{"formula": "AuCu3", "sg": "R-3m", "case": "(11-20) surface, 8.1 Å film", "xc": "DFT-PBEsol", "average nearest-neighbour interatomic distance [angstrom]": 2.470, "extent of the slab's atomic coordinates along the surface normal [angstrom]": 7.100, "shortest interatomic distance [angstrom]": 2.402}
{"formula": "Sn2GeSi3N8", "sg": "Pm", "xc": "PET-MAD-S 1.6+D3(BJ) (machine-learned potential)", "cell volume per atom [Å³ per atom]": 12}
{"formula": "FeB-type TiSi", "sg": "Pnma", "xc": "PET-OMat-S (machine-learned potential)", "formation energy [eV/atom]": -0.8, "lab value": "formation enthalpy = -39.2 kcal/mol (orthorhombic)"}
{"formula": "rock-salt LaAs", "case": "As-site Sn, 12.5% Sn", "xc": "RPBE", "remark": "doubtful", "electronic DOS in a window of about ±0.4 eV centered on the Fermi energy [states/eV per atom]": 0.339}
{"formula": "Ca2ZnN2", "sg": "I4/mmm, #139", "case": "neutral N vacancy, 25-atom cell, from the pure elements", "xc": "TPSS", "remark": "doubtful: it includes the strain energy of another functional's geometry", "E_f [eV]": 1.5}
{"formula": "GaInS3", "sg": "R-3", "xc": "DFT-PBEsol", "B_0 [GPa]": 86}
{"formula": "CsTl3Sn2Cl12", "sg": "P-4m2, #115", "xc": "HSEsol", "calculated band gap E_g [eV]": 3.7}
{"formula": "TiSnP2N6", "sg": "Imm2", "xc": "DFT-r2SCAN", "electron band mass [m_0]": 0.83}